Simulation summary

When indium hafnium nitride (InHf4N3) (P63/mmc) is calculated with DFT-r2SCAN, the computed VBM–CBM gap is 0.00 eV.

We ran r²SCAN+rVV10 on AgGaSeS (Cc) and found that its magnetization M is 0.00 μB per atom.

We ran DFT-r2SCAN on lanthanum rhodium selenide (La3RhSe2) (Immm) and found that its bulk modulus B0 is 66 GPa.

We ran DFT-r2SCAN on yttrium aluminum sulfide (YAlS3) (Ama2) and found that its electronic contribution to the dielectric constant is 4.29, its frequency of the lowest Γ-point optical mode is 40 cm^-1, its frequency of the highest optical mode at the Γ point (LO–TO splitting included) is 531 cm^-1 and its mean polar phonon frequency is 231 cm^-1.

When ordered ZnTe0.5S0.5 (I-42d) (temperature: 300) is calculated with derived from AMSET without the carriers' screening of phonons (r²SCAN's bands fitted to HSE06's, with spin-orbit coupling), and from the phonons' Boltzmann equation (r²SCAN), the peak n-type ZT at room temperature with the calculated lattice thermal conductivity is 0.0064.

When HgGa4As4Se (Cm) is calculated with DFT-r2SCAN, the ρ_calc is 5.96 g/cm3, the ΔE vs. competing phases is 11 meV/atom and the crystal binding energy relative to isolated atoms is 3.00 eV per atom.

We ran DFT-r2SCAN on molybdenum aluminum germanide (MoAlGe) (Fdd2) and found that its bulk modulus B0 is 175 GPa.

When calcium gallium oxide (Ca3Ga4O9) (Cmm2) is calculated with r²SCAN+rVV10, the ρ_calc is 4.28 g/cm3, the ΔE vs. competing phases is 5 meV/atom and the crystal binding energy relative to isolated atoms is 5.39 eV per atom.

When UNbC2 (R-3m) is calculated with DFT-r2SCAN, the computed VBM–CBM gap is 0.00 eV.

We ran DFT-r2SCAN on the (001) surface of Cu2MgSiSeS3 (Cm) and found that its surface energy γ is 0.41 J m⁻².

We ran DFT-r2SCAN on the Pt-Cu-Zn compound Pt3CuZn4 (I4/mmm) and found that its enthalpy of formation is -0.51 eV per atom.

We ran r²SCAN+rVV10 on the Ti-Re-Hg compound Ti2ReHg (Fm-3m) and found that its V/N is 16.3 Å3/atom.